Calculated properties

| crystal | symmetry | functional | result |
|---|---|---|---|
| Ba2Sb | I4/mmm | GGA-PBEsol | frequency of the highest optical mode at Γ in the computed cell 111.4 cm-1 |
| FrTlI$_{2}$ | R$\bar{3}$m, #166 | r²SCAN | frequency of the highest optical mode at Γ in the computed cell 66.49 cm-1 |
| Ti3Mn3Ir2RhSn3 | Imm2 | GGA-PBEsol | frequency of the highest optical mode at Γ in the computed cell 273.5 cm-1; mixing enthalpy with respect to F$\bar{4}$3m TiMnRhSn and F$\bar{4}$3m TiMnIrSn -0.753 meV per atom |
| Ag$_{2}$PbCdCl$_{6}$ | R3, #146 | r²SCAN | frequency of the highest optical mode at Γ in the computed cell 245.8 cm-1 |